Simulation summary

Calculations on the bound vacancy–oxygen pair in Re (No. 194) (nearest neighbors of O: 3 Re) with RPBE on rescaled r2SCAN geometries (remark: not checked against measurements) yield a vacancy trapping energy of interstitial oxygen neglecting zero-point energy (positive when trapping is favorable) of 2.17 eV and a trapping energy of interstitial oxygen at the vacancy (positive if trapping is favourable, including r2SCAN zero-point energy) of 2.21 eV.
With RPBE on rescaled r2SCAN geometries, we obtain for O bound to the N vacancy in WN (No. 221) (nearest neighbors of O: 4 W) (remark: not checked against measurements; the lowest interstitial has a host atom off its site, which may take a high barrier to reach; in the undisturbed crystal it would dissolve less, bind to vacancies much more strongly and perhaps move faster) a vacancy trapping energy of interstitial oxygen neglecting zero-point energy (positive when trapping is favorable) of 3.19 eV and a trapping energy of interstitial oxygen at the vacancy (positive if trapping is favourable, including r2SCAN zero-point energy) of 3.19 eV.